When ZrSnTe$_{10}$ (Amm2, No. 38) is calculated with BEEF-vdW, the DOS within ~0.4 eV of E$_{F}$ is 0.405 states/eV per atom.
We ran DFT-LDA on Mn$_{3}$Co (I4/mmm, No. 139) and found that its net spin moment is 0.00 Bohr magnetons per atom.
When SnSSe (P2/m) is calculated with HSE06+D3, the calculated E$_{g}$^dir is 1.816 eV.
We ran r2SCAN-L on a neutral selenium-on-tellurium antisite (site 3 of 5) in ordered ZnSe$_{0.375}$Te$_{0.625}$ (Cm, No. 8) (32 atoms per supercell) and found that its calculated largest spacing between adjacent energy levels near the Fermi level is 1.102 eV and its calculated energy gap between occupied and unoccupied states is 1.102 eV.
We ran r²SCAN on a substitutional hafnium impurity at the zirconium site in Zr$_{4}$RhCo (I422, No. 97) (1-in-16 replacement) and found that its substitutional energy is -0.02 eV.
When a (100)-oriented Ag$_{3}$Cu$_{4}$ surface (I4/mmm, No. 139) (7.1 Å thick film) is calculated with GGA-PBEsol, the DOS within ~0.2 eV of E$_{F}$ is 0.326 states/eV per atom.
When a (110)-oriented Hf$_{5}$CoZn$_{4}$ surface (P4/mmm, No. 123) (4.6 Å thick film) is calculated with r2SCAN+rVV10 (remark: doubtful: it includes the strain energy of another functional's geometry), the surface energy is 2.10 J m-2.
When Ta substituting for Mo in Ti2WMoTe8 (Pmm2) (1 in 4) is calculated with DFT-LDA, the DOS within ~0.4 eV of E$_{F}$ is 0.764 states/eV per atom.
We ran GGA-PBEsol on a (11$\bar{2}$0)-oriented NaIBr$_{2}$ surface (P6$_{3}$/mmc, No. 194) (11.5 Å thick film) and found that its ionisation energy is 5.83 eV.
When MgZn$_{5}$STe$_{5}$ (Pm, No. 6) is calculated with r²SCAN, the mean atomic volume is 27.6 Å³/atom.
We ran DFT-LDA on a (11$\bar{2}$0)-oriented ordered Cd$_{0.5}$Hg$_{0.5}$S surface (R3m, No. 160) (4.1 Å thick film) and found that its calculated E$_{g}$^dir is 1.849 eV.
Experiment gives As2Te3 (C2/m) a band gap of 1.0 eV (monoclinic, 0 K). When α-As2Te3 (C2/m) is calculated with HSE, the calculated largest spacing between adjacent energy levels near the Fermi level is 0.766 eV and the calculated energy gap between occupied and unoccupied states is 0.766 eV.
When a (100)-oriented MgMnSi surface (P4/nmm, No. 129) (3.8 Å thick film) is calculated with HSE (remark: doubtful: the result may owe much to the strain of another method's geometry), the net spin moment is 1.25 Bohr magnetons per atom.
We ran GGA-PBEsol on a (100)-oriented ordered Rb$_{0.5}$Li$_{0.5}$Br surface (Immm, No. 71) (8.5 Å thick film) and found that its calculated electronic band gap is 4.00 eV.
When HfCoSi (Pnma) is calculated with HSE, the DOS within ~0.4 eV of E$_{F}$ is 0.456 states/eV per atom.
When neutral interstitial boron in Mg$_{2}$Ni$_{3}$B (R$\bar{3}$m, No. 166) (24 atoms per supercell) is calculated with HSE, the DOS within ~0.4 eV of E$_{F}$ is 0.270 states/eV per atom.